- RuGe (space group P63/mmc), started as wurtzite: CHGNet 0.3.0 (machine-learned potential) energy difference ΔE with respect to the P213 phase 536.8 meV atom⁻¹
- orthorhombic Pt-Ti compound PtTi (space group No. 62): LDA (VWN) (remark: doubtful: it includes the strain energy of another functional's geometry) energy difference ΔE with respect to the P213 phase -147.0 meV atom⁻¹
- hexagonal Sr-Pt-Pb compound SrPtPb (space group No. 194): WC (remark: doubtful: it includes the strain energy of another functional's geometry) energy difference ΔE with respect to the P213 phase -53.51 meV atom⁻¹